Relaxed structures from a DFT study of the aqueous cleavage of the Si-C bond of Si(OH)3-CH3 (a cluster model of a low-k organosilicate) by OH⁻; 2 further explicit waters

They can include metastable forms and fragments. Learned potentials proposed many of the starting structures.

The reactants' complex (1 C, 11 H, 6 O and 1 Si atoms, charge -1, singlet), relaxed in B3LYP-D4 in a continuum of water:
19
pbc="F F F"
O 1.022 0.51 0.022
Si 0.324 -0.481 1.066
O -1.323 -0.583 0.778
O 0.473 0.027 2.659
C 1.021 -2.205 1.088
O -0.276 2.746 -0.45
O -2 0.842 -1.572
O 0.481 -0.105 -2.483
H -0.523 3.139 0.4
H -1.638 -0.122 -0.032
H 0.162 0.923 2.854
H 2.086 -2.198 1.371
H 0.941 -2.663 0.088
H 0.482 -2.85 1.801
H 0.257 1.917 -0.215
H -1.575 1.647 -1.197
H -1.254 0.425 -2.061
H 0.75 0.09 -1.528
H 0.59 -1.062 -2.587

The products' complex (1 C, 11 H, 6 O and 1 Si atoms, charge -1, singlet), relaxed in B3LYP-D4 in a continuum of water:
19
pbc="F F F"
O 0.608 -1.686 -1.902
Si 0.646 -0.019 -1.741
O 1.372 0.456 -3.166
O 1.82 0.372 -0.644
C -0.816 -1.76 1.521
O 1.004 1.45 1.754
O -0.778 0.597 -1.444
O -1.385 1.992 0.62
H 0.021 -2.145 -1.285
H 0.896 0.229 -3.978
H 1.53 0.73 0.23
H -0.97 -2.327 2.45
H 0.259 -1.593 1.364
H -1.226 -2.329 0.673
H 0.861 0.754 2.413
H 0.093 1.696 1.438
H -1.327 -0.79 1.589
H -1.15 1.458 -0.226
H -1.46 2.913 0.334

An intermediate (1 C, 11 H, 6 O and 1 Si atoms, charge -1, singlet), relaxed in B3LYP-D4 in a continuum of water:
19
pbc="F F F"
O -1.284 -1.701 1.611
Si -0.32 -0.444 0.973
O -0.891 1.177 0.967
O 0.325 -0.111 2.607
C 1.354 -0.907 0.235
O 0.102 0.375 -2.794
O -0.011 2.7 -1.18
O -1.117 -0.63 -0.657
H -1.789 -2.144 0.915
H -0.681 1.625 1.799
H 0.727 -0.89 3.012
H 1.968 -1.473 0.953
H 1.912 0.016 -0.002
H 1.274 -1.492 -0.694
H 0.992 -0.007 -2.827
H 0.108 1.989 -1.845
H -0.336 2.207 -0.39
H -0.333 -0.053 -1.996
H -2.001 -0.235 -0.688
